Relaxed structures from a DFT study of an O vacancy holding one H in amorphous Sn-Zn oxide (Sn:Zn = 1:1)

They can include metastable forms and reference structures, such as a clean host or a free molecule. Learned potentials proposed many of the starting structures, and made any amorphous part.

A periodic cell (HO92Sn31Zn31, charge +1), relaxed in r2SCAN:
155
Lattice="12.3916 0 0 0 12.3916 0 0 0 12.3916" pbc="T T T"
O 8.953 4.434 0.024
Sn 3.775 9.103 0.003
Zn 2.13 12.103 0.017
O 2.271 5.428 0.452
Zn 4.25 5.419 0.619
O 3.719 11.057 0.639
Zn 0.474 9.531 0.683
O 5.711 8.927 0.792
O 0.409 11.594 0.82
O 8.485 10.176 0.873
Sn 7.841 12.117 0.905
O 7.629 1.82 1.126
O 7.444 7.033 1.149
O 1.769 2.212 1.226
Sn 12.157 2.632 1.16
Zn 5.843 2.665 1.278
O 10.215 2.31 1.354
O 2.435 8.598 1.478
O 10.193 6.088 1.633
Sn 8.243 5.258 1.794
O 6.396 4.456 1.902
O 4.522 1.411 2.005
O 6.351 11.511 2.067
Zn 1.623 4.793 2.197
O 4.448 6.525 2.242
O 11.629 8.909 2.199
Zn 9.645 9.501 2.196
Sn 4.429 11.766 2.378
Zn 11.717 6.863 2.544
Sn 6.119 7.844 2.575
Zn 0.702 12.111 2.616
O 8.885 12.374 2.738
O 12.272 3.855 2.792
Sn 8.874 2.03 2.865
Sn 2.825 1.964 3.036
O 1.221 6.493 3.031
O 2.6 12.263 2.958
O 3.17 3.961 3.112
Sn 2.888 7.697 3.217
O 7.846 8.81 3.175
O 8.782 4.024 3.328
Zn 5.223 4.991 3.418
O 4.566 8.885 3.401
O 0.911 1.561 3.806
O 7.013 1.679 3.834
Zn 7 12.088 3.844
O 6.495 6.442 4.027
O 10.037 10.054 4.047
O 12.192 11.4 4.109
O 10.359 1.753 4.243
Sn 11.973 9.334 4.231
O 4.991 11.464 4.327
O 1.63 9.002 4.387
O 11.623 7.252 4.52
Zn 10.271 12.132 4.493
Sn 11.989 2.958 4.663
O 3.798 1.792 4.847
O 3.169 6.492 4.923
Sn 8.334 9.495 4.981
Zn 1.014 6.239 5.107
Zn 4.981 9.682 5.119
O 5.15 4.109 5.211
Zn 3.12 4.342 5.152
Zn 0.842 0.177 5.345
Sn 5.822 2.257 5.293
Zn 8.726 4.029 5.325
O 1.108 4.181 5.399
O 7.81 11.348 5.389
Zn 10.558 6.218 5.639
Zn 3.804 12.385 5.625
O 6.609 8.759 5.711
O 10.693 4.164 5.821
O 8.636 5.957 5.802
Sn 6.871 6.801 6.007
O 2.206 11.495 6.101
O 0.013 1.662 6.345
O 7.525 2.867 6.33
O 12.13 9.519 6.26
O 9.499 8.703 6.403
Sn 1.762 9.545 6.445
O 5.556 0.663 6.533
O 3.77 8.998 6.473
O 10.416 11.911 6.47
O 1.498 7.397 6.869
O 5.348 6.107 6.999
Sn 3.492 6.923 6.955
Zn 7.07 11.762 7.149
Zn 1.406 2.954 7.166
O 3.022 4.894 7.253
Sn 10.498 10.098 7.509
O 11.017 6.187 7.645
Zn 4.855 4.333 7.719
Zn 9.35 7.072 7.834
Sn 11.277 0.645 7.917
O 9.977 2.273 7.929
O 2.901 1.939 7.97
Sn 10.787 4.174 8.023
O 7.469 7.379 7.961
Zn 4.772 1.251 8.217
O 5.996 10.247 8.166
O 8.58 10.789 8.181
Sn 7.91 2.572 8.305
O 8.676 4.568 8.338
O 0.339 4.056 8.366
Zn 0.37 6.849 8.422
O 2.186 9.835 8.411
O 11.933 11.073 8.467
O 5.826 2.92 8.639
O 7.412 0.663 8.673
O 4.192 7.81 8.773
Sn 4.121 9.947 8.759
Sn 7.554 9.153 8.907
O 9.65 8.673 9.044
O 0.279 1.435 9.078
O 3.953 12.078 9.095
Zn 2.358 4.503 9.257
O 12.208 8.387 9.441
Sn 2.192 0.98 9.628
O 4.288 4.984 9.631
O 10.273 0.139 9.727
O 1.524 6.141 9.824
Zn 0.824 10.028 9.765
Sn 5.231 6.682 10.08
O 10.642 4.163 10.179
Sn 8.341 12.054 10.156
O 8.068 2.801 10.398
O 1.986 2.958 10.439
Zn 12.367 3.068 10.369
Sn 8.576 4.794 10.366
Zn 5.541 3.657 10.524
O 6.69 8.018 10.484
O 6.676 5.314 10.614
O 1.129 11.814 10.644
Sn 10.732 8.343 10.735
O 4.495 10 10.732
O 7.953 10.136 10.652
O 9.691 6.483 10.793
Zn 4.855 11.973 11.089
O 3.351 0.878 11.381
Sn 11.516 12.109 11.376
O 1.82 8.918 11.494
O 6.74 12.346 11.509
Sn 1.694 6.876 11.611
O 11.39 10.082 11.576
O 4.007 7.114 11.672
O 11.969 1.601 11.804
O 9.375 0.17 11.988
O 12.033 7.134 12.05
H 9.352 8.38 12.008
Zn 9.038 2.272 12.099
Zn 2.964 2.747 12.106
Sn 10.82 5.464 12.17
Sn 7.5 8.769 12.203
O 4.701 3.605 12.278
O 12.288 4.209 12.344

A periodic cell (HO92Sn31Zn31, charge +1), relaxed in HSE06:
155
Lattice="12.3916 0 0 0 12.3916 0 0 0 12.3916" pbc="T T T"
O 8.95 4.457 0.013
Sn 3.78 9.086 0.03
Zn 2.127 12.049 0
O 2.241 5.467 0.46
Zn 4.217 5.431 0.615
Zn 0.43 9.533 0.669
O 3.725 11.04 0.654
O 5.72 8.9 0.796
O 0.399 11.587 0.814
O 8.468 10.18 0.87
Sn 7.844 12.125 0.891
O 7.631 1.819 1.123
Sn 12.145 2.652 1.149
O 1.749 2.254 1.244
O 7.472 7.036 1.174
O 10.214 2.317 1.346
Zn 5.846 2.683 1.27
O 2.483 8.589 1.509
O 10.2 6.069 1.635
Sn 8.254 5.25 1.788
O 6.423 4.455 1.918
O 4.506 1.436 1.989
O 6.345 11.549 2.039
Zn 1.619 4.789 2.211
O 11.624 8.909 2.214
Zn 9.628 9.508 2.205
O 4.465 6.502 2.254
Sn 4.434 11.808 2.356
Zn 11.717 6.87 2.556
Sn 6.133 7.825 2.58
Zn 0.715 12.1 2.614
O 8.88 12.383 2.716
O 12.265 3.833 2.799
Sn 8.881 2.029 2.852
O 2.608 12.287 2.929
Sn 2.815 1.974 3.039
O 1.228 6.493 3.041
O 3.154 3.954 3.133
Sn 2.904 7.676 3.225
O 7.838 8.821 3.188
O 8.785 4.015 3.316
Zn 5.255 4.992 3.44
O 4.588 8.826 3.423
O 0.926 1.56 3.83
O 7.029 1.683 3.844
Zn 7.006 12.092 3.824
O 6.515 6.452 4.044
O 10.041 10.053 4.054
O 12.196 11.386 4.1
O 10.369 1.752 4.218
Sn 11.974 9.328 4.239
O 4.986 11.444 4.285
O 1.623 8.978 4.392
O 11.619 7.252 4.529
Zn 10.288 12.137 4.494
Sn 11.994 2.945 4.665
O 3.829 1.775 4.817
O 3.162 6.488 4.931
Sn 8.338 9.507 4.98
Zn 1.026 6.247 5.109
Zn 4.992 9.665 5.109
O 5.151 4.084 5.223
Zn 3.117 4.346 5.164
Zn 0.84 0.162 5.35
Sn 5.832 2.246 5.293
Zn 8.723 4.026 5.323
O 1.098 4.165 5.413
O 7.797 11.344 5.378
Zn 10.561 6.19 5.637
Zn 3.811 12.37 5.581
O 6.632 8.765 5.718
O 10.693 4.142 5.826
O 8.634 5.958 5.811
Sn 6.888 6.82 6.013
O 2.218 11.473 6.073
O 12.384 1.64 6.349
O 7.522 2.861 6.338
O 12.141 9.531 6.257
O 9.505 8.725 6.396
Sn 1.775 9.534 6.43
O 5.554 0.663 6.528
O 3.769 8.982 6.46
O 10.405 11.923 6.479
O 1.514 7.404 6.88
O 5.357 6.132 6.973
Sn 3.5 6.93 6.953
Zn 1.368 2.928 7.186
Zn 7.073 11.765 7.152
O 3.037 4.916 7.264
Sn 10.486 10.116 7.491
O 11.017 6.172 7.644
Zn 4.882 4.361 7.709
Zn 9.371 7.101 7.826
Sn 11.263 0.65 7.926
O 9.971 2.272 7.948
O 2.877 1.921 7.985
Sn 10.771 4.17 8.027
O 7.486 7.4 7.96
Zn 4.747 1.253 8.201
O 5.988 10.237 8.19
O 8.574 10.779 8.176
Sn 7.901 2.575 8.31
O 8.674 4.556 8.339
O 0.311 4.035 8.382
Zn 0.375 6.85 8.426
O 2.202 9.84 8.392
O 11.913 11.076 8.448
O 5.824 2.917 8.63
O 7.447 0.665 8.68
O 4.207 7.815 8.769
Sn 4.12 9.944 8.782
Sn 7.557 9.158 8.91
O 9.665 8.692 9.04
O 0.275 1.417 9.079
O 3.95 12.073 9.108
Zn 2.383 4.511 9.269
O 12.222 8.377 9.47
Sn 2.181 0.981 9.641
O 4.314 5.007 9.623
O 10.276 0.122 9.733
Zn 0.808 10.045 9.715
O 1.519 6.134 9.841
Sn 5.23 6.702 10.091
O 10.62 4.169 10.172
Sn 8.347 12.045 10.158
O 8.05 2.827 10.394
O 1.992 2.95 10.437
Zn 12.366 3.073 10.361
Sn 8.58 4.804 10.356
Zn 5.561 3.686 10.52
O 6.685 8.036 10.489
O 6.692 5.346 10.593
O 7.961 10.135 10.646
O 1.11 11.811 10.633
Sn 10.729 8.352 10.727
O 9.698 6.49 10.784
O 4.461 9.989 10.751
Zn 4.853 11.965 11.08
O 3.327 0.857 11.383
Sn 11.515 12.113 11.374
O 1.813 8.905 11.545
O 6.749 12.335 11.499
Sn 1.668 6.886 11.61
O 11.359 10.093 11.568
O 4.009 7.118 11.669
O 11.97 1.593 11.814
O 9.368 0.173 11.978
O 12.015 7.141 12.046
H 9.338 8.372 12.001
Zn 9.025 2.281 12.094
Zn 2.968 2.722 12.113
Sn 10.805 5.481 12.167
Sn 7.498 8.773 12.204
O 4.695 3.619 12.27
O 12.255 4.217 12.333

A periodic cell (O93Sn31Zn31), relaxed in r2SCAN:
155
Lattice="12.3916 0 0 0 12.3916 0 0 0 12.3916" pbc="T T T"
Zn 2.104 12.274 0.065
Sn 10.709 6.23 0.207
O 9.678 8.136 0.174
O 2.42 5.227 0.364
O 3.647 11.045 0.515
Zn 4.441 5.436 0.608
O 0.22 0.034 0.705
O 5.709 8.983 0.843
O 8.432 10.233 0.8
Sn 7.794 12.132 0.786
O 7.62 1.817 0.969
Sn 12.082 2.98 0.95
Zn 0.82 8.837 0.987
O 0.061 6.966 1.081
O 7.284 6.963 1.139
O 1.693 2.597 1.219
Zn 5.823 2.628 1.251
O 10.151 2.559 1.272
O 2.659 8.733 1.718
Sn 8.173 5.257 1.848
O 4.427 1.4 1.902
O 6.329 4.439 1.902
Zn 9.879 9.566 1.883
O 6.259 11.627 1.943
O 10.003 6.118 2.122
O 11.93 9.669 2.093
Zn 1.893 4.798 2.18
O 4.438 6.506 2.306
Sn 4.315 11.743 2.28
Zn 0.463 11.814 2.435
Sn 6.073 7.831 2.602
O 8.864 12.385 2.614
O 2.414 12.286 2.663
Sn 8.861 2.018 2.771
O 12.223 4.06 2.769
Zn 11.882 6.116 2.857
Sn 2.791 1.972 2.983
O 7.756 8.844 3.073
O 3.328 3.934 3.204
O 8.639 3.935 3.322
O 1.495 6.316 3.33
Sn 2.99 7.672 3.39
Zn 5.212 4.971 3.502
O 4.634 8.838 3.575
O 6.958 1.661 3.736
Zn 6.925 12.082 3.729
O 10.058 10.017 3.843
O 0.992 1.707 3.856
O 6.517 6.405 4.043
O 10.422 1.737 4.071
Sn 12.037 9.362 4.119
O 4.913 11.443 4.221
O 12.217 11.465 4.164
O 11.696 7.313 4.422
O 1.695 9.011 4.447
Zn 10.3 12.159 4.403
Sn 11.997 3.002 4.607
O 3.857 1.698 4.751
Sn 8.338 9.534 4.809
O 3.46 6.543 5.072
Zn 3.125 4.407 5.211
Zn 5.026 9.729 5.209
Zn 0.948 0.255 5.25
Sn 5.85 2.21 5.275
Zn 8.733 4.059 5.28
Zn 1.009 6.244 5.286
O 7.753 11.357 5.289
O 5.146 4.057 5.407
O 1.13 4.211 5.427
Zn 3.833 12.349 5.613
O 10.677 4.115 5.704
O 8.677 5.983 5.663
Zn 10.333 6.923 5.667
O 6.671 8.801 5.735
Sn 6.958 6.835 6.015
O 2.218 11.516 6.122
O 9.55 8.776 6.22
O 12.129 9.487 6.152
O 0.019 1.691 6.273
O 7.574 2.79 6.273
O 10.265 12.009 6.405
O 5.562 0.612 6.533
Sn 1.724 9.572 6.486
O 3.777 9.151 6.635
O 1.542 7.375 6.908
O 5.499 6.192 7.141
Sn 3.58 6.95 7.055
Zn 7.142 11.785 7.102
Zn 1.365 2.985 7.185
O 3.091 4.952 7.301
Sn 10.579 10.206 7.314
O 11.051 6.292 7.441
Zn 4.988 4.327 7.625
Sn 11.312 0.764 7.799
Sn 10.685 4.279 7.77
O 9.993 2.328 7.876
O 7.715 7.496 7.901
O 2.959 2.101 8.019
O 12.125 11.281 8.092
Zn 4.771 1.24 8.21
O 0.287 4.263 8.191
O 8.572 4.596 8.2
O 8.601 10.635 8.184
Sn 7.953 2.603 8.296
Zn 0.444 6.356 8.327
Zn 9.6 7.216 8.257
O 5.949 10.33 8.258
O 2.009 9.728 8.517
O 7.593 0.638 8.624
O 5.89 2.862 8.625
O 10.786 8.801 8.749
Sn 4.002 9.969 8.749
O 4.228 7.834 8.825
O 0.314 1.645 8.937
Sn 7.4 9.133 8.914
O 3.862 12.091 9.064
Zn 2.562 4.522 9.266
O 10.373 0.111 9.601
Sn 2.184 1.172 9.649
O 4.432 4.951 9.59
Zn 0.624 10.432 9.643
O 10.627 4.465 9.828
O 1.62 6.132 9.817
Sn 8.488 11.91 10.048
Sn 5.276 6.674 10.117
Zn 12.269 3.377 10.164
O 9.182 7.029 10.176
Sn 8.712 5.02 10.269
O 8.159 2.969 10.405
O 1.887 3.108 10.458
Zn 5.736 3.674 10.508
O 6.566 8.231 10.546
O 6.769 5.398 10.577
O 8.575 9.796 10.572
O 1.111 12.088 10.633
Sn 10.441 8.693 10.717
O 4.303 9.969 10.713
O 11.709 7.123 11.019
O 11.598 10.301 11.116
Zn 4.744 11.907 11.088
O 6.807 11.983 11.31
Sn 11.521 0.007 11.363
O 3.372 1.014 11.368
O 11.597 2.044 11.549
Sn 1.233 6.484 11.715
O 1.82 8.478 11.702
O 4.306 7.029 11.799
O 9.393 0.182 11.88
Zn 9.187 2.319 11.948
Zn 2.961 2.993 12.092
O 4.806 3.6 12.212
O 12.068 4.679 12.241
O 9.069 4.976 12.331
Sn 7.558 8.641 12.32
Sn 3.768 8.945 12.383

A periodic cell (HO92Sn31Zn31, net moment 1 μB), relaxed in r2SCAN:
155
Lattice="12.3916 0 0 0 12.3916 0 0 0 12.3916" pbc="T T T"
Sn 10.64 5.546 0.049
Sn 3.873 9.007 0.044
Zn 2.021 12.293 0.086
O 8.873 4.481 0.257
O 2.207 5.455 0.336
O 12.053 6.905 0.43
O 3.513 11.052 0.533
Zn 4.173 5.458 0.6
Sn 7.968 12.111 0.748
O 9.069 10.381 0.943
O 7.744 1.836 0.987
Sn 12.255 2.508 0.997
O 1.808 1.887 1.093
Zn 1.1 9.595 1.141
O 0.493 11.489 1.184
Zn 5.883 2.51 1.3
O 7.269 7.055 1.264
Zn 10.984 10.684 1.261
O 10.387 2.094 1.375
O 5.325 9.304 1.403
Sn 8.848 8.439 1.454
O 4.545 1.218 1.837
O 9.878 6.379 1.846
O 2.659 8.693 1.759
Sn 7.991 5.264 1.935
O 6.485 11.655 1.92
O 6.262 4.32 1.953
Zn 1.622 4.824 2.088
Sn 4.549 11.442 2.178
O 11.939 9.105 2.261
O 4.331 6.426 2.35
Zn 11.819 7.082 2.456
O 12.375 3.749 2.63
O 8.945 0.024 2.671
Sn 5.9 7.821 2.657
Sn 8.896 2.014 2.792
Sn 2.97 1.845 2.944
Zn 0.945 12.066 2.902
O 3.097 3.857 2.976
O 1.206 6.433 3.077
O 7.672 8.88 3.091
O 2.856 12.111 3.139
O 8.864 3.99 3.203
Zn 5.186 4.946 3.439
Sn 2.817 7.615 3.428
Zn 6.995 12.183 3.743
O 1.087 1.528 3.849
O 6.961 1.762 3.756
O 10.092 10.118 3.894
O 6.659 6.355 3.953
O 4.546 8.417 4.002
O 5.162 11.176 4.126
O 10.404 1.742 4.211
Sn 11.951 9.413 4.32
O 12.251 11.452 4.315
Zn 10.261 12.125 4.425
Sn 12.062 2.929 4.517
O 11.63 7.34 4.522
O 1.605 8.992 4.541
O 3.875 1.733 4.772
Sn 8.398 9.62 4.815
Zn 3.033 4.309 4.975
Zn 8.838 4.148 5.116
O 2.905 6.377 5.118
O 4.993 4.106 5.16
Zn 0.821 6.203 5.155
O 7.975 11.488 5.239
Zn 3.816 12.193 5.174
Zn 5.051 9.659 5.348
Sn 5.819 2.286 5.351
O 1.105 4.169 5.416
Zn 0.933 0.238 5.536
O 10.786 4.218 5.562
O 6.773 8.802 5.682
O 8.663 5.952 5.816
Zn 10.318 6.932 5.824
Sn 6.903 6.828 6.002
O 7.609 3.033 6.094
O 2.298 11.473 6.142
O 9.575 8.736 6.162
O 5.574 0.431 6.264
O 0.011 1.777 6.297
O 12.118 9.564 6.415
O 10.613 11.877 6.517
Sn 1.749 9.554 6.557
O 3.757 9.018 6.667
O 5.249 6.17 6.852
Zn 7.031 11.695 7.002
Sn 3.364 6.878 7.1
O 1.408 7.465 7.084
Zn 1.446 3.203 7.232
O 2.869 4.873 7.504
Sn 10.422 10.072 7.481
O 9.732 2.419 7.572
Sn 10.66 4.242 7.575
Zn 4.792 4.395 7.601
O 11.04 6.232 7.611
Sn 11.104 1 7.669
O 5.619 2.711 7.66
Zn 4.539 1.034 7.804
O 2.735 1.869 7.879
O 7.44 7.313 7.949
O 8.5 10.642 7.871
Sn 7.676 2.633 8.067
O 5.972 10.225 8.147
O 8.781 4.658 8.41
Zn 9.217 6.649 8.433
O 7.431 0.67 8.469
O 12.281 3.607 8.459
O 2.094 9.842 8.536
Zn 0.235 6.928 8.613
Sn 4.102 9.853 8.749
O 9.721 8.469 8.814
O 0.236 0.754 8.942
O 4.077 7.707 8.893
Sn 7.563 9.131 8.891
O 3.911 12.009 8.973
O 11.476 10.429 9.184
O 10.134 0.334 9.349
Zn 2.603 4.497 9.514
Sn 2.233 0.865 9.554
O 4.561 4.958 9.607
O 1.371 5.924 9.874
O 7.297 2.971 10.035
Sn 8.29 12.118 10.017
Sn 5.432 6.774 10.149
Zn 1.046 9.726 10.127
O 12.263 8.048 10.225
O 1.867 2.881 10.362
Zn 12.154 3.143 10.392
O 6.648 8.277 10.401
O 8.605 10.186 10.417
O 10.053 3.204 10.547
Sn 8.557 4.549 10.508
O 9.908 6.071 10.646
Sn 10.48 9.088 10.582
Sn 11.676 12.161 10.578
O 4.36 9.976 10.727
O 1.311 11.681 10.694
Zn 5.672 3.797 10.765
O 6.82 5.47 10.889
Zn 4.809 11.905 11.031
O 3.411 0.89 11.254
O 6.729 12.142 11.37
O 12.079 1.455 11.624
Sn 1.251 6.829 11.605
O 9.329 0.25 11.72
O 1.893 8.764 11.739
O 11.382 10.505 11.719
O 4.335 7.097 11.821
H 9.749 8.211 11.947
Zn 9.453 2.18 12.047
Zn 2.997 2.68 11.985
O 12.061 4.151 12.218
O 4.625 3.61 12.351

A periodic cell (HO92Sn31Zn31, net moment 1 μB), relaxed in HSE06:
155
Lattice="12.3916 0 0 0 12.3916 0 0 0 12.3916" pbc="T T T"
Sn 10.642 5.55 0.029
Sn 3.894 8.998 0.058
Zn 2.021 12.264 0.081
O 8.878 4.474 0.229
O 2.201 5.474 0.344
O 12.056 6.896 0.413
Zn 4.165 5.468 0.606
O 3.527 11.031 0.565
Sn 7.955 12.122 0.767
O 9.042 10.38 0.935
O 7.733 1.839 1.014
Sn 12.246 2.517 1.004
O 1.789 1.906 1.114
Zn 1.123 9.581 1.168
Zn 10.982 10.652 1.241
O 0.51 11.466 1.18
Zn 5.874 2.531 1.304
O 7.281 7.032 1.298
O 10.388 2.1 1.389
O 5.363 9.251 1.377
Sn 8.817 8.449 1.457
O 9.886 6.348 1.813
O 2.676 8.664 1.755
O 4.526 1.242 1.856
Sn 8.018 5.239 1.895
O 6.465 11.651 1.916
O 6.281 4.335 1.967
Zn 1.615 4.824 2.097
Sn 4.536 11.504 2.188
O 11.941 9.102 2.267
O 4.335 6.418 2.368
Zn 11.817 7.082 2.447
O 12.372 3.73 2.646
O 8.93 0.03 2.661
Sn 5.898 7.811 2.665
Sn 8.892 2.01 2.796
Zn 0.927 12.076 2.897
Sn 2.946 1.855 2.963
O 3.078 3.85 2.993
O 1.212 6.439 3.077
O 7.678 8.866 3.106
O 2.839 12.139 3.131
O 8.846 3.983 3.197
Sn 2.822 7.609 3.429
Zn 5.225 4.963 3.47
Zn 6.984 12.183 3.741
O 6.969 1.761 3.779
O 1.074 1.526 3.867
O 10.093 10.107 3.897
O 6.624 6.387 3.995
O 4.535 8.432 3.978
O 5.135 11.19 4.119
O 10.399 1.737 4.202
Sn 11.947 9.402 4.324
O 12.239 11.436 4.301
Zn 10.249 12.116 4.43
Sn 12.054 2.917 4.528
O 11.63 7.337 4.514
O 1.597 8.975 4.542
O 3.883 1.733 4.767
Sn 8.407 9.614 4.822
Zn 3.031 4.316 4.977
Zn 8.821 4.147 5.117
Zn 0.83 6.201 5.143
O 2.907 6.382 5.121
O 4.997 4.088 5.172
O 7.978 11.477 5.217
Zn 3.797 12.204 5.173
Zn 5.052 9.649 5.333
Sn 5.821 2.279 5.359
O 1.093 4.155 5.422
Zn 0.894 0.211 5.543
O 10.772 4.189 5.574
O 6.782 8.809 5.679
O 8.647 5.952 5.805
Zn 10.317 6.912 5.816
Sn 6.906 6.846 6.009
O 7.607 3.013 6.109
O 9.605 8.726 6.136
O 2.283 11.458 6.127
O 5.579 0.444 6.273
O 12.377 1.764 6.308
O 12.13 9.568 6.407
O 10.626 11.871 6.535
Sn 1.758 9.543 6.551
O 3.757 9.011 6.661
O 5.255 6.186 6.846
Zn 7.047 11.701 6.996
Sn 3.373 6.884 7.098
O 1.428 7.473 7.097
Zn 1.426 3.185 7.235
O 2.879 4.888 7.505
Sn 10.427 10.057 7.47
O 9.732 2.412 7.598
Sn 10.658 4.233 7.577
Zn 4.802 4.407 7.596
O 11.043 6.215 7.606
Sn 11.089 0.99 7.687
O 5.628 2.715 7.678
Zn 4.536 1.04 7.813
O 8.498 10.586 7.788
O 2.723 1.857 7.891
O 7.465 7.33 7.93
Sn 7.677 2.618 8.069
O 5.962 10.228 8.151
O 8.796 4.654 8.404
Zn 9.23 6.656 8.431
O 7.46 0.658 8.483
O 12.274 3.62 8.462
O 2.116 9.844 8.524
Zn 0.237 6.93 8.618
O 9.737 8.479 8.806
Sn 4.109 9.845 8.757
O 4.095 7.711 8.882
Sn 7.565 9.142 8.861
O 0.225 0.783 8.955
O 3.91 12.015 8.991
O 11.473 10.442 9.164
O 10.131 0.329 9.372
Zn 2.606 4.519 9.516
Sn 2.233 0.871 9.565
O 4.569 4.982 9.605
O 1.365 5.934 9.897
O 7.309 2.98 10.021
Sn 5.437 6.785 10.147
Zn 1.066 9.726 10.118
Sn 8.285 12.143 10.056
O 12.271 8.075 10.223
O 1.885 2.879 10.361
Zn 12.16 3.133 10.396
O 6.648 8.284 10.359
O 8.603 10.212 10.356
Sn 8.568 4.547 10.487
O 10.055 3.208 10.551
O 9.906 6.064 10.643
Sn 10.49 9.113 10.557
Sn 11.688 12.173 10.568
O 4.344 9.969 10.734
O 1.306 11.687 10.674
Zn 5.682 3.822 10.755
O 6.843 5.482 10.849
Zn 4.807 11.897 11.016
O 3.39 0.872 11.27
O 6.724 12.153 11.386
O 12.074 1.448 11.641
Sn 1.258 6.842 11.614
O 9.297 0.269 11.745
O 1.913 8.754 11.745
O 11.35 10.543 11.696
O 4.351 7.098 11.813
H 9.769 8.235 11.901
Zn 3.001 2.665 12
Zn 9.459 2.192 12.062
O 12.046 4.147 12.233
O 4.632 3.614 12.342

A periodic cell (HO92Sn31Zn31, charge -1), relaxed in r2SCAN:
155
Lattice="12.3916 0 0 0 12.3916 0 0 0 12.3916" pbc="T T T"
Sn 3.777 9.073 0.003
Zn 2.186 12.205 0.033
O 8.966 4.502 0.136
O 0.002 6.791 0.43
O 2.448 5.085 0.475
Zn 0.281 9.723 0.591
O 5.694 8.912 0.804
O 8.502 10.153 0.784
O 3.628 10.947 0.762
Sn 7.856 12.139 0.834
Zn 4.415 5.255 0.858
O 0.707 11.547 0.983
O 7.676 1.802 1.136
Sn 12.247 2.516 1.111
O 1.822 2.058 1.215
O 7.341 6.984 1.32
O 10.336 2.169 1.401
Zn 5.906 2.558 1.383
O 2.57 8.123 1.368
Sn 8.206 5.27 1.83
O 10.116 6.198 1.755
O 4.523 1.317 1.995
O 6.367 4.403 1.991
O 6.393 11.509 2.008
Zn 1.631 4.751 2.22
O 11.648 9.022 2.19
Zn 9.618 9.576 2.174
O 4.507 6.438 2.401
Zn 11.833 6.984 2.446
Sn 4.481 11.683 2.381
O 12.338 3.78 2.727
Sn 6.119 7.856 2.65
Zn 0.886 11.976 2.744
O 8.9 12.334 2.714
Sn 8.882 1.991 2.823
Sn 2.892 1.91 3.073
O 3.168 3.892 3.095
O 8.842 3.985 3.236
O 1.256 6.406 3.152
O 7.769 8.936 3.214
O 2.749 12.21 3.232
Sn 2.916 7.588 3.284
O 4.522 8.854 3.438
Zn 5.381 5.005 3.571
O 6.971 1.708 3.834
Zn 7.019 12.125 3.809
O 1 1.548 3.885
O 10.055 10.05 4.024
O 10.387 1.731 4.223
O 6.514 6.526 4.181
Sn 11.995 9.374 4.236
O 12.232 11.419 4.195
O 5.114 11.334 4.285
O 1.663 8.992 4.381
O 11.636 7.335 4.524
Zn 10.264 12.121 4.47
Sn 12.037 2.932 4.604
O 3.859 1.806 4.889
Zn 3.114 4.341 5.049
O 3.172 6.438 5.019
Sn 8.359 9.549 5.004
Zn 8.868 4.161 5.15
Zn 0.903 6.239 5.18
Zn 5.046 9.61 5.164
O 5.099 4.134 5.262
O 7.912 11.42 5.341
Zn 0.881 0.204 5.442
Sn 5.869 2.293 5.425
O 1.15 4.177 5.445
Zn 3.827 12.306 5.423
O 10.801 4.206 5.646
O 8.692 5.984 5.787
Zn 10.371 6.934 5.875
O 6.692 8.789 5.854
O 7.706 2.966 6.126
O 2.254 11.48 6.115
Sn 6.949 6.812 6.153
O 12.162 9.555 6.308
O 5.587 0.491 6.385
O 0.017 1.713 6.387
O 9.564 8.717 6.376
Sn 1.787 9.537 6.447
O 10.485 11.827 6.436
O 3.789 8.966 6.492
O 1.468 7.404 6.922
Sn 3.456 6.92 7.013
O 5.346 6.156 7.094
Zn 7.087 11.743 7.086
Zn 1.428 3.16 7.221
O 2.894 4.959 7.486
Sn 10.559 10.037 7.615
O 9.879 2.339 7.664
O 5.726 2.772 7.748
Sn 10.727 4.205 7.673
Zn 4.748 4.354 7.668
O 11.046 6.24 7.651
Sn 11.152 0.75 7.769
O 2.792 1.934 7.929
Zn 4.666 1.141 7.978
Sn 7.814 2.631 8.107
O 7.579 7.307 8.068
O 5.99 10.245 8.144
O 8.587 10.742 8.08
O 8.8 4.616 8.39
O 2.216 9.876 8.397
O 0.098 3.955 8.494
O 7.387 0.7 8.551
Zn 9.394 6.765 8.562
Zn 0.395 6.889 8.581
O 11.827 11.212 8.633
O 4.07 7.765 8.84
Sn 4.145 9.925 8.764
Sn 7.567 9.158 8.876
O 9.642 8.669 9.112
O 3.982 12.108 9.059
O 0.147 1.265 9.2
O 12.167 8.566 9.276
O 10.055 0.37 9.526
Zn 2.425 4.611 9.489
Sn 2.239 1.022 9.626
O 4.448 4.844 9.68
Zn 1.09 9.836 9.942
O 7.372 2.952 10.086
O 1.433 6.152 10.1
Sn 5.246 6.655 10.092
Sn 8.217 12.125 10.111
O 1.919 2.969 10.434
Zn 12.205 3.076 10.351
O 6.391 8.25 10.368
O 10.142 3.216 10.459
Sn 8.597 4.534 10.502
O 10.026 6.019 10.534
O 7.917 10.194 10.59
O 1.381 11.77 10.563
Sn 11.725 12.192 10.612
O 4.317 10.094 10.749
Zn 5.722 3.737 10.755
O 6.802 5.504 10.779
Sn 10.83 8.509 10.836
Zn 4.825 12.045 10.997
O 3.39 0.959 11.378
O 11.477 10.399 11.435
O 6.645 12.375 11.47
O 1.756 8.877 11.585
O 4.015 7.06 11.692
H 8.724 7.761 11.686
O 9.253 0.162 11.844
O 11.954 1.428 11.783
Zn 9.785 2.026 11.912
Sn 1.832 6.788 11.965
Zn 2.95 2.866 12.117
Sn 7.43 8.764 12.135
O 12.126 4.069 12.224
O 4.769 3.517 12.381
Sn 10.84 5.569 12.362
